The reaction O-H* + Si(NMe2)4 → O-Si(NMe2)3* + HNMe2 (first ligand exchange) on (101) surface of α-cristobalite SiO<sub>2</sub> with 4.9 Q³ silanols per nm² (1.63 nm² cell) was studied in r2SCAN+rVV10, where its ΔZPE (adsorbed reactants → transition state) equals 0.03 eV, its ZPE(TS) − ZPE(separated reactants) equals 0.06 eV, its ZPE correction to the pre-reaction adsorption energy equals 0.03 eV and its ZPE(separated products) − ZPE(separated reactants) equals -0.01 eV.

Within r2SCAN+rVV10, the reaction Ge-H* + MgCp2 → Ge-Mg(C5H5)* + CpH (ligand exchange on a hydrogen-ended surface) on H-terminated Ge(100)-(2×1) with one H per dimer atom (1.28 nm² cell) is found to have a zero-point vibrational energy (ZPVE) correction to the barrier height, measured from the adsorbed state of -0.06 eV, a ZPE correction to the apparent activation barrier, measured from the separated reactants of -0.05 eV, a ZPE correction to the adsorption energy of the unreacted adsorbed state of 0.01 eV and a change in zero-point energy from the separated reactants to the separated products of 0.06 eV.